First-principles data

NH$_2$-terminated α-cristobalite SiO$_2$(101) at 4.9 NH$_2$ nm⁻², etch step (*O)SiF3 + Cl2(g) → *OCl + SiClF3(g) (Cl2 breaking the last Si-O back bond; once the site has reacted with 2 HF), 1.63 nm² supercell
functional: RPBE//r2SCAN+rVV10
remark: r2SCAN+rVV10 missed its lab check on barriers; a lower path may exist; the surface is metastable, as it has a lower form
activation barrier relative to the adsorbed reactants: 3.11 eV
ΔE$_{TS}$ vs. isolated reactants: 2.98 eV
backward barrier from the surface-bound products: 1.47 eV